Calculated properties

[r2SCAN] (110)-oriented CdZnS2 surface (Pna21), t_film = 10.3 Å: surface energy = 0.7 J/m²
[mBEEF] (100)-oriented SrMgAu5 surface (I-4m2), t_film = 14.3 Å (remark: doubtful: it includes the strain energy of another functional's geometry): surface energy = 0.8 J/m²
[HSE06] (11-20)-oriented Ga3N2P surface (P3m1), t_film = 5.1 Å (remark: doubtful: it includes the strain energy of another functional's geometry): surface energy = 0.9 J/m²
[EAM (force field)] (10-11)-oriented Ag2Al3 surface (R-3m), t_film = 7.6 Å: surface energy = 1.1 J/m²
[EAM (force field)] (100)-oriented Ag2Cu7 surface (C2/m), t_film = 20.8 Å: surface energy = 1.2 J/m²
[LDA] (100)-oriented CsAuSe3 surface (C2/c), t_film = 9.1 Å (remark: doubtful: it includes the strain energy of another functional's geometry): surface energy = 0.3 J/m²
[optB86b-vdW] (100)-oriented CuIrS2 surface (C2/m), t_film = 11.7 Å (remark: doubtful: it includes the strain energy of another functional's geometry): surface energy = 1.0 J/m²
[optB88-vdW] (11-20)-oriented LaPtPdIn surface (P-6m2), t_film = 9.2 Å (remark: doubtful: it includes the strain energy of another functional's geometry): surface energy = 1.2 J/m²
[r2SCAN+D3(BJ)-ATM] (001)-oriented Zr3Zn4In2 surface (C2/m), t_film = 14.7 Å: surface energy = 1.6 J/m²
[vdW-DF-C09] (100)-oriented Fe8Ir surface (I4/mmm), t_film = 8.5 Å (remark: doubtful: it includes the strain energy of another functional's geometry): surface energy = 3.3 J/m²
[r2SCAN+D3(BJ)-ATM+SOC] (100)-oriented Na2InGaSe4 surface (I-4), t_film = 6.7 Å (remark: doubtful: it includes the strain energy of another functional's geometry): surface energy = 0.5 J/m²
[r2SCAN] Fe3CoPt4 (P4/mmm), (110) surface, 5.7 Å film: surface energy = 2.3 J/m²
[optB88-vdW] (100)-oriented Ca2BiF surface (P4/nmm), t_film = 11.6 Å: surface energy = 0.8 J/m²
[r2SCAN+D3(BJ)] (11-20)-oriented TiWN2 surface (P3m1), t_film = 6.1 Å: surface energy = 1.7 J/m²
[r2SCAN] (110)-oriented Mg2Au3Bi surface (P4/mmm), t_film = 7.1 Å: surface energy = 0.7 J/m²
[HSE06] (101)-oriented CaNi2Cu4 surface (I4/mmm), t_film = 7.6 Å (remark: doubtful: it includes the strain energy of another functional's geometry): surface energy = 1.5 J/m²